Calculated properties

When 2H-niobium disulfide ((0001)-plane biaxial strain: -1.2%) is calculated with LDA (VWN)+SOC, the density of states within about 0.2 eV of the Fermi level is 0.867 states/eV per atom.
We ran MS0 on YAu2Ga3 (#191) (same cell size and shape as YRh2Ga3) and found that its density of states within about 0.2 eV of the Fermi level is 0.262 states/eV per atom.
We ran DFT (LDA) on PtNi5 (#187) and found that its density of states within about 0.2 eV of the Fermi level is 1.957 states/eV per atom, its spin polarisation near the Fermi level is -80.15 % and its largest spin moment on one atom is 0.650 μB.
When Ti3TaIn2 (#123) is calculated with DFT-PBEsol, the density of states within about 0.2 eV of the Fermi level is 0.713 states/eV per atom, the shear modulus (Hill average) is 54.52 GPa, the Young's modulus (Hill average) is 141.9 GPa, the elastic constant C11 is 161.3 GPa, the elastic constant C12 is 113.2 GPa and the elastic constant C13 is 94.82 GPa.
We ran hybrid DFT (HSE06) on ZrPt7 (#225) and found that its density of states within about 0.2 eV of the Fermi level is 0.792 states/eV per atom.
When RhPdZnAl (#99) (uniaxially strained by +3% along [110], zero transverse strain) is calculated with SOGGA, the density of states within about 0.2 eV of the Fermi level is 0.296 states/eV per atom, the mean Fermi velocity is 6.077 10⁵ m/s, the energy relative to the unstrained cell is 11.22 meV/atom and the uniaxial stress, positive in tension is 8.877 GPa.
When V2TiSiC4 (#156) (under uniaxial strain of +1.5% in the [0001] direction) is calculated with DFT (LDA), the density of states within about 0.2 eV of the Fermi level is 0.534 states/eV per atom, the energy relative to the unstrained cell is 1.958 meV/atom and the uniaxial stress, positive in tension is 3.755 GPa.
When Hf2Au3Rh (#99) is calculated with DFT (LDA), the density of states within about 0.2 eV of the Fermi level is 0.474 states/eV per atom.
We ran OFR2 on Cu3In4 (#65) and found that its density of states within about 0.2 eV of the Fermi level is 0.324 states/eV per atom.
When Sc2HfCu2 (#164) (same cell size and shape as Sc2HfIr2) is calculated with DFT (r2SCAN), the density of states within about 0.2 eV of the Fermi level is 0.959 states/eV per atom, the Drude plasma energy (mean over directions) is 2.547 eV, the Drude plasma energy (in the basal plane) is 2.627 eV, the Drude plasma energy (along c) is 2.380 eV, the resistivity times mean free path, ρλ (mean over directions) is 24.91 10⁻¹⁶ Ω m² and the resistivity times mean free path, ρλ (along c) is 26.73 10⁻¹⁶ Ω m².
When ZrMnZn4 (F-43m) is calculated with SCAN+rVV10, the density of states within about 0.2 eV of the Fermi level is 0.517 states/eV per atom, the spin polarisation near the Fermi level is -42.93 % and the largest spin moment on one atom is 3.310 μB.
We ran DFT (LDA) on NbPt (Pmma) and found that its density of states within about 0.2 eV of the Fermi level is 0.815 states/eV per atom and its mean Fermi velocity is 4.249 10⁵ m/s.
We ran DFT (r2SCAN) on Ir2Au (#227) (same cell size and shape as Ni2Au) and found that its density of states within about 0.2 eV of the Fermi level is 1.203 states/eV per atom, its Drude plasma energy (mean over directions) is 5.185 eV and its resistivity times mean free path, ρλ (mean over directions) is 6.133 10⁻¹⁶ Ω m².
When YAu2Ge2 (#139) is calculated with HSEsol, the density of states within about 0.2 eV of the Fermi level is 0.173 states/eV per atom.
We ran DFT-PBEsol on WRuSiGe3 (#38) and found that its density of states within about 0.2 eV of the Fermi level is 0.602 states/eV per atom, its shear modulus (Hill average) is 89.41 GPa, its Young's modulus (Hill average) is 230.3 GPa, its Drude plasma energy (mean over directions) is 4.207 eV, its resistivity times mean free path, ρλ (mean over directions) is 11.22 10⁻¹⁶ Ω m² and its Poisson's ratio (Hill average) is 0.288.
We ran DFT (r2SCAN) on Sn2CuIn (#123) and found that its density of states within about 0.2 eV of the Fermi level is 0.407 states/eV per atom, its Drude plasma energy (mean over directions) is 9.227 eV, its Drude plasma energy (in the basal plane) is 9.431 eV, its Drude plasma energy (along c) is 8.807 eV, its resistivity times mean free path, ρλ (mean over directions) is 8.130 10⁻¹⁶ Ω m² and its resistivity times mean free path, ρλ (in the basal plane) is 7.797 10⁻¹⁶ Ω m².
We ran WC on YScPt (#129) and found that its density of states within about 0.2 eV of the Fermi level is 1.688 states/eV per atom.
We ran LAK on YZr3N4 (#221) and found that its density of states within about 0.2 eV of the Fermi level is 0.289 states/eV per atom.
When TaNb2V2N5 (#156) is calculated with DFT (r2SCAN), the density of states within about 0.2 eV of the Fermi level is 0.101 states/eV per atom.
We ran TM on Ru7Rh (#42) and found that its density of states within about 0.2 eV of the Fermi level is 0.824 states/eV per atom.
We ran DFT (LDA) on Ti2PtAl3 (#156) and found that its density of states within about 0.2 eV of the Fermi level is 0.643 states/eV per atom.
When LaAgSi (#119) is calculated with vdW-DF2, the density of states within about 0.2 eV of the Fermi level is 0.768 states/eV per atom.
We ran DFT (LDA) on TiRhCuGa (F-43m) (-1.2% biaxial strain in the (111) plane) and found that its density of states within about 0.2 eV of the Fermi level is 0.810 states/eV per atom and its mean Fermi velocity is 2.780 10⁵ m/s.
When PdNi2Sn4 (#166) (at p = 4 GPa) is calculated with DFT (r2SCAN), the density of states within about 0.2 eV of the Fermi level is 0.313 states/eV per atom.